DFT results

When NiPt3Se4 [Fmmm] is calculated with AM05, the density of electronic states g(E) within roughly 0.2 eV on either side of the Fermi level is 0.502 states/eV per atom.
We ran vdW-DF-C09 on CuAgPtNiAl4 [Pmmm] and found that its density of electronic states g(E) within roughly 0.2 eV on either side of the Fermi level is 0.221 states/eV per atom.
When Ba2MgAgAl4 [C2/m] (+1.6% strain applied along the [010] axis) is calculated with TM, the density of electronic states g(E) within roughly 0.2 eV on either side of the Fermi level is 0.709 states/eV per atom.
We ran PBEsol on Nb5CuAl4 [P4/mmm] (biaxially strained by +0.8% in the (110) plane) and found that its density of electronic states g(E) within roughly 0.2 eV on either side of the Fermi level is 0.585 states/eV per atom, its energy difference ΔE with respect to the unstrained lattice is 0.172 meV/atom and its average in-plane normal stress (+ tensile, − compressive) is 0.403 GPa.